DFT results

We ran HSE on a substitutional Sc impurity at the Ga site neighboring a substitutional B impurity at the Ga site in wurtzite gallium nitride [P63mc] (charge +1, spin 1/2, about Cs symmetry, nucleus: Ga with 4 N at 1.92 to 1.94 Å, 1.94 Å from the atom with the most spin, mean of 2 alike) and found that its quadrupole coupling eQVzz/h of ⁶⁹Ga is 13.1 MHz, its field-gradient asymmetry η is 0.66, its net spin on the atom (in its Voronoi cell) is -0.005 electrons, its net s spin on the atom (in its PAW sphere) is -0.006 electrons, its net p spin on the atom (in its PAW sphere) is -0.010 electrons and its net d spin on the atom (in its PAW sphere) is 0.009 electrons.